Computed values

- Be₅Ni₂Co₃ (P4/mmm), spin-restricted: r²SCAN shear modulus 138 GPa, Young's modulus 338 GPa
- AlY₃ (Pm3̄m): r²SCAN shear modulus 32 GPa, Young's modulus 80 GPa